First-principles data

## gas-phase ion-pair formation e⁻ + MoCl(OMe) → Mo(OMe)⁺ + Cl⁻ + e⁻
PBE0-D3(BJ)//ωB97X-D3(BJ) results
remark: not checked against measurements
thermochemical threshold Eth(0 K): 7.93 eV

## gas-phase ion-pair dissociation e⁻ + NiHBr → NiBr⁺ + H⁻ + e⁻
PBE0-D3(BJ)//ωB97X-D3(BJ) results
remark: not checked against measurements; a ground state's spin is unsure
thermochemical threshold Eth(0 K): 10.56 eV

## hexagonal gallium mononitride, native nitrogen interstitial, total magnetic moment 2 μB for q = +1 and 1 μB for q = 0
r2SCAN + one-dimensional multiphonon theory with HSE06 coupling results
remark: from an extrapolated curve; depends on where the coupling is taken; such values missed their lab check badly, and real capture can be far faster
σp(T = 300 K) for direct multiphonon capture of a hole at a defect of charge 0: 1.4e-16 cm²

## gas-phase ion-pair dissociation e⁻ + Ge(SiCl₃)Cl₃ → Ge(SiCl₃)Cl₂⁺ + Cl⁻ + e⁻
ωB97M-V//ωB97X-D3(BJ) results
remark: not checked against measurements
thermochemical threshold Eth(0 K): 7.97 eV

## 2H-tungsten(IV) selenide, tantalum substitutional on tungsten
r2SCAN+rVV10 results
Bader charge on Ta for defect charge state q = -1: 1.60 e

## a-InGaZnO₄ at a low density of 5.53 g/cm³, Zn atom (neighbours O at 1.94, 1.99, 2.02 and 2.05 Å; nearest metal Ga at 3.07 Å; 3.26 Å from the defect) at an O vacancy (charge +1; the missing O was bonded to 2 In and 1 Ga; nearest metals In at 2.0 Å, Ga at 2.0 Å, In at 2.7 Å, Ga at 2.9 Å and Zn at 3.3 Å)
LAK on r2SCAN geometries results
remark: not checked against measurements; a learned potential made the glass; the isotropic part lacks core polarization; this form is never the stable one in HSE06
a_iso(⁶⁷Zn): -7.1 MHz
smallest-magnitude principal value of the ⁶⁷Zn hyperfine tensor: -6.7 MHz
zinc-67 principal hyperfine parameter A of intermediate magnitude: -7.1 MHz
principal ⁶⁷Zn HFCC (largest in magnitude): -7.5 MHz

## amorphous InZnO_x (In/Zn = 1/1), O atom (bonded to 2 In and 1 Zn; to 2 In and 2 Zn without the defect; 3.03 Å from the defect) at an O vacancy holding one H (charge +1; as H on metal; the missing O was bonded to 1 In and 3 Zn; nearest metals Zn at 1.9 Å, Zn at 2.0 Å, Zn at 2.2 Å, In at 2.4 Å and Zn at 3.0 Å)
HSE06 on r2SCAN geometries results
remark: such values missed their lab check; a learned potential made the glass
¹⁷O C_Q: 4.05 MHz

## first transition state for hydrolysis of the Ge-O bond of the GeO₂ cluster model Ge(OGeH₃)(OH)₂-OGeH₃ in aqueous solution, 3 further explicit waters, in pure water, associative path; at this point: Ge-O forms
ωB97M-V/SMD//B3LYP-D4 results
Ge-O Wiberg bond order (bond to the leaving group): 0.73
intrinsic atomic orbital (IAO) charge on the Ge center: 1.73 e
charge of the departing O atom in the intrinsic atomic orbital basis: -0.95 e
WBI of the forming Ge–O bond: 0.17

## 4H-SiC in P63mc, O on C's site, 4H polytype, charge 0, Cs symmetry, atom: the defect's O, with 2 Si as neighbours
PBEsol at r2SCAN's lattice results
largest wavenumber from the one-atom partial Hessian (rest of the lattice frozen): 727 1/cm

## hcp elemental lead
r2SCAN + Boltzmann transport results
remark: the phonons aren't converged; the lattice has imaginary phonons at 295 K in one or more functionals; the mean free path is too short for Boltzmann transport to be reliable
a-axis phonon-limited resistivity at 373 K: 35.0 μΩ-cm
c-axis phonon-limited resistivity at 373 K: 31.5 μΩ-cm
direction-averaged phonon-limited resistivity at 373 K: 33.7 μΩ-cm

## molybdenum in Im3̄m, No. 229, helium interstitial defect, in equilibrium with helium at 1 bar, assuming no compound precipitates
r²SCAN results
remark: not checked against measurements
log10 of the helium solubility (atoms per host atom) at 100 °C: -78.6
log10 of the helium solubility (atoms per host atom) at 400 °C: -46.0
log10 of the helium solubility (atoms per host atom) at 800 °C: -30.8

## B6 Ta5 in Cmmm, No. 65, r²SCAN geometry, a < c < b setting
r²SCAN results
ballistic conductance per unit area across the (111) plane: 0.575 ×10¹⁵ S/m²

## the gas-phase ligand exchange NbF5 + SiH2Cl2 → NbHF4 + SiHCl2F
ωB97X-D3(BJ) results
molar activation entropy from infinitely separated reactants along the singlet reaction path at 1 bar and 298 K: -170.8 J/(mol K)
zero-point energy correction to the activation enthalpy from separated reactants (singlet pathway): 6.1 kJ/mol

## Al2 Lu1 in Fd3̄m, No. 227, native aluminum interstitial, near-⟨10-1⟩ Al-Al split interstitial on the Al site
r²SCAN results
relaxation volume in a 96-site supercell: 27.2 Å^3
Bader charge of the Al interstitial: -0.86 e

## bare (0001) face of ruthenium, reaction Hf(OtBu)4 → Hf(OtBu)3* + OtBu* (Hf(OtBu)4 = tetrakis(tert-butoxo)hafnium) at a full inhibitor layer of butanal (bound by butanal → C4H7O* + ½ H2; 3.8 per nm²), less one molecule per cell,, 1.57 nm² supercell, gas pressure 10 Pa
transition-state theory on optB88-vdW//r2SCAN+rVV10 results
remark: not checked against measurements; an unconfirmed saddle; the inhibitors move aside, over an unknown barrier; with estimated vibrations
log10(k/s⁻¹) from the adsorbed state at 250 °C: -11.4

## α-cristobalite SiO₂(101) surface with 4.9 single silanol groups per nm², band of the O-H stretch of hydrogen-bonded OH bonded to Hf and Si (one mode per cell) at the reacting site after the step O-H* + HfCl4 → O-HfCl3* + HCl, lateral cell size 1.6 nm²
GGA-PBEsol results
remark: the product may have lower forms
average interatomic distance in the bonds that stretch: 0.998 Å

## single gas-phase pair of neutral F and Os atoms, lowest-energy state found, zero impact parameter, as a function of c.m. collision energy
scalar-relativistic Hartree-Fock results
remark: not checked against measurements
internuclear separation at closest approach for E = 300 eV: 0.700 Å
internuclear separation at closest approach for E = 1000 eV: 0.501 Å
internuclear separation at closest approach for E = 3000 eV: 0.3414 Å

## substitutional As at the Si site 5.1 Å below the Si/Ti-terminated Ti₅Si₃(0001) surface
rev-vdW-DF2 results
height h of As above the top atoms of the bare surface: -5.14 Å
off-site displacement of As: 0.04 Å
minimum As–Ti interatomic distance: 2.57 Å
minimum As–Si interatomic distance: 3.06 Å
As Bader charge: -1.56 e
maximum displacement of the host atoms: 0.05 Å

## organosilicate glass (SiCOH) with CH2 as a quarter of its bridges (modelled as Si32C16O48H32), reaction Si-O + NH3 → Si-NH2 + H-O of one molecule with one Si-O bond, at one 1.62 Å bond picked for a low transition state, with the attacked Si bonded to 4 O, and the leaving O to 2 Si at an angle of 135° to the bond
r2SCAN+rVV10 results
remark: not checked against measurements; the glass is a bond-switching model
E(pre-reaction complex) − E(empty glass) − E(free molecule): -0.21 eV

## dititanium nitride in P4₂/mnm, No. 136, vacancy-mediated tungsten diffusion, substituting for Ti, as a complex with a vacant Ti site
r²SCAN results
remark: not checked against measurements
Eb(solute–vacancy), with Eb > 0 for attraction: 0.29 eV

## wurtzite Al₀.₇₅Sc₀.₂₅N(0001) capacitor with short-circuited Mo(110) electrodes, t = 8 cation layers, ordered zigzag chains of minority cations, bcc Mo strained to film, monodomain, abrupt interfaces
RPBE on r2SCAN+rVV10 geometries results
remark: the same calculation in r2SCAN+rVV10 missed its lab check; the electrode is strained by up to 6.3%; includes any change in the interface's bonding
Φn(P away from electrode) − Φn(P toward electrode): -0.75 eV

## amorphous In-Zn oxide (In:Zn = 5:1), In atom (bonded to 6 O; 3.87 Å from the defect) at an O vacancy (charge 0; the missing O was bonded to 3 In and 1 Zn; nearest metals In at 1.8 Å, Zn at 2.4 Å, In at 2.6 Å, In at 2.7 Å and In at 3.0 Å)
r²SCAN results
remark: not checked against measurements; a learned potential made the glass; it may ionize in a larger cell; with the core hole its sign may differ
initial-state chemical shift of the In 1s binding energy from its mean in the defect-free film: 0.02 eV
initial-state ΔBE(In 1s) vs. the same atom without the defect: 0.15 eV

## diamond cubic elemental silicon, zinc interstitial defect, total magnetic moment 1 μB for q = +1 and 0 μB for q = 0
HSE06 results
generalized coordinate change ΔQ, charge states +1/0: 0.27 amu^½ Å
largest shift in atomic position between the relaxed +1 and 0 charge states: 0.01 Å

## gaseous CH2FBr⁻, doublet, in loosely held pieces, anion of: bromofluoromethane
ωB97X-D3(BJ) results
smallest C–H separation: 1.088 Å
distance between C and F: 1.358 Å
distance between C and Br: 3.680 Å